DFT results

With HSE06 on r²SCAN geometries, we obtain for a Ga atom (bonded to 4 O; 3.38 Å from the defect) at interstitial H (charge +1; as a hydroxyl; nearest metals Ga at 2.3 Å, Ga at 2.3 Å, Zn at 2.5 Å, In at 2.9 Å and In at 3.0 Å) in amorphous InGaZnO4 of low density (5.53 g/cm³) (remark: such values missed their lab check; a learned potential made the glass; includes a lasting rearrangement of the glass) a C_Q(⁷¹Ga) of 38.8 MHz.